Calculated properties

Crystal	Symmetry	System	Functional	Result
MgCdTe2	P-4m2	+2.4% biaxial strain in the (001) plane	r2SCAN meta-GGA	theoretical band gap 1.85 eV
TiIn	P4/mmm, tetragonal	-	GGA-PBEsol	density of states within about 0.2 eV of the Fermi energy 0.818 states/eV per atom; average Fermi velocity 3.616 10⁵ m/s; direction-averaged ω_p 4.215 eV; ħω_p,ab 4.527 eV; ω_p ∥ c 3.509 eV; orientation-averaged ρλ product 11.45 10⁻¹⁶ Ω m²